Simulation summary

Calculations on the reaction [C8H17O3P]H* + MoO2Cl2 → [C8H17O3P]MoO2Cl* + HCl at a full inhibitor layer of octylphosphonic acid (bound by OctPO3H2 + OH* → PC8H18O3* + H2O; 4.1 per nm²) on non-crystalline SiO<sub>2</sub> with 4.1 surface OH groups per square nanometer (1.45 nm² cell, gas at 10 Pa) with transition-state theory on ωB97M-V//r²SCAN+rVV10 (remark: not checked against measurements; an unconfirmed saddle; one patch of a glass that a learned potential made; the slab has a lower form; with estimated vibrations) yield a k<sub>B</sub> T² d ln k/dT for the reaction from the adsorbed state at 400 °C of 0.70 eV, a log10 k<sub>fwd</sub> (k<sub>fwd</sub> in s⁻¹, adsorbed reactant) at 400 °C of 6.3 and a decadic logarithm of the reaction probability per incident molecule at 400 °C of -7.3.
Calculations on the reaction [C2H5O]* + Hf(NEtMe)4 → NEtMe* + [C2H5O]Hf(NEtMe)3 (Hf(NEtMe)4 = tetrakis(ethylmethylamido)hafnium) at a full inhibitor layer of ethanol (bound by EtOH + OH* → C2H5O* + H2O; 5.9 per nm²) on non-crystalline HfO<sub>2</sub> with 6.7 surface OH groups per square nanometer (1.19 nm² cell, gas at 10 Pa) with transition-state theory on ωB97M-V//r²SCAN+rVV10 (remark: not checked against measurements; from a constrained structure, not a true saddle; one patch of a glass that a learned potential made; with estimated vibrations) yield a log10(k_−1/s⁻¹) for the reverse step at 250 °C of -6.3 and a decadic logarithm of the reaction probability per incident molecule at 250 °C of -27.2.
Calculations on the reaction Ru(EtCp)(NC4H4) → Ru(EtCp)* + NC4H4* (Ru(EtCp)(NC4H4) = (ethylcyclopentadienyl)(pyrrolyl)ruthenium) at a full inhibitor layer of butanethiol (bound by BuSH → C4H9S* + ½ H2; 5.6 per nm²) on bare TiN(100) (1.78 nm² cell) with optB88-vdW//r²SCAN+rVV10 (remark: not checked against measurements; from a constrained structure, not a true saddle; its electronic state is in doubt; the inhibitors move aside, over an unknown barrier; the reference layer relaxed to a lower form) yield an activation barrier from the adsorbed state of 6.94 eV.
With rev-vdW-DF2//r²SCAN+rVV10, we obtain for the reaction [C5H14NSi]* + Hf(MeCp)2Me2 → Me* + [C5H14NSi]Hf(MeCp)2Me* (Hf(MeCp)2Me2 = dimethylbis(methylcyclopentadienyl)hafnium) at a full inhibitor layer of (dimethylamino)trimethylsilane (bound by SiMe3(NMe2) → SiC5H14N* + ½ H2; 1.9 per nm²) on Ru(0001) (clean surface) (1.57 nm² cell) (remark: not checked against measurements; from a constrained structure, not a true saddle; the top may be a constrained point on the way into the layer) a transition-state energy relative to the separated reactants of 0.60 eV.